Simulation summary

## Mn2NiO8 (P-3, no. 147)
r2SCAN+U+rVV10 results
remark: without LO-TO splitting
maximum zone-center phonon frequency (no LO-TO splitting): 1049 cm-1